DFT results

* a-HfO2/a-Al2O3 stack, Al atom (bonded to 4 O at 1.73 to 1.85 Å; 2.0 Å from the defect's centre; 1.4 Å into the amorphous Al2O3 from the interface) at an O vacancy (charge +2; 0.5 Å into the amorphous Al2O3 from the interface) in a stack: HSE (remark: one small model of the interface; includes a wider rearrangement of the stack) net charge on Al from ground-state IAO population analysis 1.32 e
* amorphous SiOCN network in which 11% of the atoms are hydrogen (simulation cell Si40O40N18C10H14), one CH4 molecule, at one cell's lowest site, centred 2.76 Å from the nearest atom of the undisturbed glass, closest contact H to H 2.24 Å, at rest: r²SCAN+rVV10 (remark: the glass is a bond-switching model) highest harmonic frequency of the guest (host atoms fixed) 3130 cm^-1, 2nd highest harmonic frequency from the guest-only partial Hessian 3120 cm^-1, guest harm. vib. freq. (3rd highest, glass fixed) 3110 cm^-1, 4th largest harmonic wavenumber of the guest species with the host immobilized 3000 cm^-1, 5th largest harmonic wavenumber of the guest species with the host immobilized 1550 cm^-1, 6th largest harmonic wavenumber of the guest species with the host immobilized 1540 cm^-1
* Ru(0001) slab with an ordered (2×2) overlayer of O adatoms in threefold hcp positions (¼ monolayer), C atom (bonded to H and 2 C; one of 5 alike) of intact adsorbed PhSH, coverage 0.99 per nm²: PBEsol ΔSCF on r²SCAN+rVV10 geometries (remark: its lab check passed, but had no case like this; at best metastable, as a reacted form is lower) C 1s binding energy (referenced to the Fermi level, calibrated to one measured line) 284.36 eV
* the reaction Ni(EtCp)2* → Ni(cyclo[C(CHCH3)CHCHCHCH])(EtCp)* + H* on Si-terminated NiSi2(111): RPBE//rev-vdW-DF2 (remark: this method puts whole depositions too far uphill) reaction energy for separately adsorbed reactants and products 0.33 eV
* Mo2N (I41/amd, No. 141), neutral Mo-site vacancy (V_{Mo}), rich limits set by the pure elements or spontaneous vacancies, ignoring other compounds: r²SCAN (remark: not checked against measurements; the host's order may not be its lowest; the perfect host can distort, which makes this less sure) formation energy in the Mo-rich limit 0.02 eV, formation energy in the N-rich limit 0.00 eV
* Cu(100) (clean surface), ordered monolayer of the phosphonic acid C11H25O3P (R-PO(OH)2 → RPO3H* + ½ H2, R = undecyl), 4.51 molecules per nm², 2 per cell: BEEF-vdW on rev-vdW-DF2 geometries (remark: not checked against measurements) grafting energy per molecule from the vapour onto the ungrafted surface (favourable when negative) -1.96 eV, bare-substrate work function 4.73 eV
* Si, Co on a lattice site (Co_{Si}), charge +1: GGA-PBEsol (remark: from a small supercell, whose images affect the defect strongly) Co–Si distance to the 4 nearest Si neighbors 2.24 angstrom
* gas-phase reaction PH2(NiPr2) → PH2 + NiPr2: PBE0-D3(BJ) reactant P-N distance to the leaving group 1.684 angstrom, total WMBO to the leaving ligand 0.98, relaxed bond stiffness (inverse compliance) of the bond being cleaved 439 N/m, sum of Bader atomic charges over the leaving ligand in the reactant -0.69 e, bond snapping energy (electronic, unrelaxed fragments) 295 kJ mol⁻¹